Calculated properties

Calculations on Al-site Re in B3 aluminum antimonide with r²SCAN+rVV10 yield a distance from the Re atom to its nearest neighbour, Sb (charge +2) of 2.62 Å, a displacement of the Re atom from the lattice site (charge +2) of 0.08 Å, a distance from the Re atom to its nearest neighbour, Sb (charge 0) of 2.60 Å, a displacement of the Re atom from the lattice site (charge 0) of 0.03 Å, a distance from the Re atom to its nearest neighbour, Sb (charge -1) of 2.59 Å and a displacement of the Re atom from the lattice site (charge -1) of 0.12 Å.